With scalar-relativistic r2SCAN, we obtain for an isolated pair of neutral Ge and As atoms (lowest electronic state found) a highest occupied one-electron energy level at an internuclear separation of 0.6 Å of -2.11 eV, a highest occupied one-electron energy level at an internuclear separation of 0.7 Å of -2.19 eV, a highest occupied one-electron energy level at an internuclear separation of 0.8 Å of -2.33 eV, a highest occupied one-electron energy level at an internuclear separation of 0.9 Å of -2.77 eV, a highest occupied one-electron energy level at an internuclear separation of 1 Å of -3.33 eV and a highest occupied one-electron energy level at an internuclear separation of 1.1 Å of -3.91 eV.
Calculations on an m-phase (P21/c) HfO2(001) capacitor with Mo(110) top and bottom electrodes shorted together (8 cation planes thick, clamped to the polar phase's lattice, twofold axis a along the polar phase's long axis, bcc Mo strained to fit the film, abrupt single-domain model) with r2SCAN+rVV10 (remark: not checked against measurements) yield a polarisation perpendicular to the film for its central atomic structure at E = 0, relative to Fm-3m fluorite of 0.0 μC cm⁻², an electric displacement field at the center of the film of 0.0 μC cm⁻² and an εzz at the film center (relative to bulk at the same in-plane lattice) of 0.4 %.